[r2SCAN with spin–orbit coupling] RbSn2(PO4)3 (R-3), holes (remark: The holes are so heavy that they may hop rather than move in bands, which the calculation assumes): (PF/τ)_max (300 K) = 4.9 ×10¹⁰ W/(m K² s), (PF/τ)_max (600 K) = 5.4 ×10¹⁰ W/(m K² s), (PF/τ)_max (900 K) = 6.1 ×10¹⁰ W/(m K² s)
[HSE06 with spin–orbit coupling] Ga₂TeS₂ (No. 109), conduction electrons: (S²σ/τ)_max at T = 300 K subject to abs(S) ≥ 100 μV/K = 13 ×10¹⁰ W/(m K² s)
[HSE06 with spin–orbit coupling] La₂Cu₂O₂SeS (No. 99), conduction electrons: (S²σ/τ)_max at T = 600 K subject to abs(S) ≥ 100 μV/K = 19 ×10¹⁰ W/(m K² s)
[r2SCAN with spin–orbit coupling] SrAg₄Sb₂ (No. 166), holes in the valence band (remark: The undoped crystal's own electrons and holes change the coefficient by 10 μV/K or more up to 10²¹ per cm³ at 300 K, up to 10²¹ at 600 K and up to 10²¹ at 900 K, and the second set's often at heavier doping and lower temperature too. Those values, of which some even have their sign reversed, hang on the overlap, and on giving electrons and holes the same relaxation time. r2SCAN can close a real gap. HSE06 gives these bands no gap): (PF/τ)_max (600 K) = 0.091 ×10¹⁰ W/(m K² s), (PF/τ)_max (900 K) = 0.24 ×10¹⁰ W/(m K² s)
[r2SCAN with spin–orbit coupling] Bi2Ge3Se6 (R3m), holes (remark: The undoped crystal's own electrons and holes change the coefficient by 10 μV/K or more up to 10²⁰ per cm³ at 300 K, up to 10²¹ at 600 K and up to 10²¹ at 900 K, and the second set's often at heavier doping and lower temperature too. Those values, of which some even have their sign reversed, hang on the overlap, and on giving electrons and holes the same relaxation time. r2SCAN can close a real gap. HSE06 gives these bands no gap): (PF/τ)_max (300 K) = 0.013 ×10¹⁰ W/(m K² s), (PF/τ)_max (600 K) = 0.0047 ×10¹⁰ W/(m K² s), (PF/τ)_max (900 K) = 0.17 ×10¹⁰ W/(m K² s)
[r2SCAN with spin–orbit coupling] Ca₅Mo₂N₇ (No. 2), conduction electrons: (PF/τ)_max (900 K) = 15 ×10¹⁰ W/(m K² s)
[r2SCAN with spin–orbit coupling] zinc succinate (ZnH₄C₄O₄) (No. 15), holes in the valence band (remark: The holes are so heavy that they may hop rather than move in bands, which the calculation assumes): (PF/τ)_max (900 K) = 14 ×10¹⁰ W/(m K² s)
[HSE06 with spin–orbit coupling] bismuth(III) telluride (Bi₂Te₃) (No. 164), holes in the valence band: (PF/τ)_max (600 K) = 28 ×10¹⁰ W/(m K² s), (PF/τ)_max (900 K) = 54 ×10¹⁰ W/(m K² s)
[HSE06 with spin–orbit coupling] Pb₅I₂F₈ (No. 160), conduction electrons: (PF/τ)_max (300 K) = 8.8 ×10¹⁰ W/(m K² s), (PF/τ)_max (600 K) = 11 ×10¹⁰ W/(m K² s), (PF/τ)_max (900 K) = 11 ×10¹⁰ W/(m K² s)
[r2SCAN with spin–orbit coupling] bismuth metasilicate (Bi₂SiO₅) (No. 15), conduction electrons: (PF/τ)_max (600 K) = 10 ×10¹⁰ W/(m K² s), (PF/τ)_max (900 K) = 11 ×10¹⁰ W/(m K² s)
[r2SCAN with spin–orbit coupling] PZT 80/20 (Pb₅Zr₄TiO₁₅) (No. 8), conduction electrons: (PF/τ)_max (300 K) = 5.7 ×10¹⁰ W/(m K² s), (PF/τ)_max (600 K) = 13 ×10¹⁰ W/(m K² s), (PF/τ)_max (900 K) = 17 ×10¹⁰ W/(m K² s)
[r2SCAN with spin–orbit coupling] hexagonal monocalcium aluminate, holes in the valence band: (PF/τ)_max (600 K) = 7.6 ×10¹⁰ W/(m K² s), (PF/τ)_max (900 K) = 8.5 ×10¹⁰ W/(m K² s)
[r2SCAN with spin–orbit coupling] W₃MoSe₆S₂ (No. 156), conduction electrons (remark: The undoped crystal's own electrons and holes change the coefficient by 10 μV/K or more up to 10¹⁸ per cm³ at 600 K and up to 10¹⁹ at 900 K, and the second set's often at heavier doping and lower temperature too. Those values hang on the gap, and on giving electrons and holes the same relaxation time. r2SCAN usually makes a gap too narrow. HSE06 gives these bands a gap of 0.78 eV): (S²σ/τ)_max at T = 600 K subject to abs(S) ≥ 100 μV/K = 8.1 ×10¹⁰ W/(m K² s), (S²σ/τ)_max at T = 900 K subject to abs(S) ≥ 100 μV/K = 13 ×10¹⁰ W/(m K² s)
[HSE06 with spin–orbit coupling] C6H6AgBF4N4 (Pc), holes: (PF/τ)_max (600 K) = 12 ×10¹⁰ W/(m K² s), (PF/τ)_max (900 K) = 15 ×10¹⁰ W/(m K² s)
[r2SCAN with spin–orbit coupling] Ba3Zn6Si4TeO20 (C2/m), holes: (PF/τ)_max (900 K) = 9.5 ×10¹⁰ W/(m K² s)
[HSE06 with spin–orbit coupling] Ge₄Se₃S (No. 2), conduction electrons: (PF/τ)_max (900 K) = 97 ×10¹⁰ W/(m K² s)